TaInS₂(11-20) (P-6m2), film thickness 4.9 Å by DFT (PBE) (remark: doubtful: it includes the strain energy of another functional's geometry) => surface formation energy 1.06 J/m2